- NO on a (2×1)-O overlayer at threefold hollows on Mo(110), θ_O = 1/2 ML, molecular adsorbate, areal density 0.89 nm⁻²: RPBE (remark: a bond of the surface opens) minimum N-Mo distance between adsorbate N and surface Mo 2.03 Å
- single nitrogen atom adsorbed on the clean β-Mo2N(001) surface, θ = 0.69 nm⁻²: vdW-DF2 (remark: the surface is metastable, as it has a lower form) minimum N-Mo distance between adsorbate N and surface Mo 2.15 Å